First-principles data

DFT-LDA run on ScCuRhSi2 (F222) (remark: doubtful: it includes the strain energy of another functional's geometry) finished: energy of mixing from ScRh2Si2 and ScCu2Si2 in the I4/mmm structure = 44.73 meV/atom